{"formula": "clean m-HfO2(-111)", "case": "surface Hf atom (bonded to 6 O and H; 1.4 Å below the adsorbate-free surface's top heavy atom) beside intact adsorbed SiH2(NHtBu)2, θ = 0.76 nm⁻²", "xc": "HSE06 ΔSCF on r2SCAN+rVV10 geometries", "remark": "its lab check passed, but had no case like this; its calibration, in a metal, may not carry over; at best metastable, as a reacted form is lower; less sure for a transition metal in a compound", "Hf 4f7/2 binding energy (referenced to the vacuum level of the adsorbate-free surface, calibrated to one measured line) [eV]": 21.60}
{"formula": "clean Ge(100)-p(2×2) with buckled dimers", "case": "Hf atom (bonded to 4 I, and to Ge of the surface) of intact adsorbed HfI4, θ = 0.78 nm⁻²", "xc": "HSE06 ΔSCF on r2SCAN+rVV10 geometries", "remark": "its lab check passed, but had no case like this; its calibration, in a metal, may not carry over; less sure, as electrons probably drifted into a level that the hole pulls down; less sure for a transition metal in a compound", "Hf 4f7/2 binding energy (referenced to the vacuum level of the adsorbate-free surface, calibrated to one measured line) [eV]": 21.52}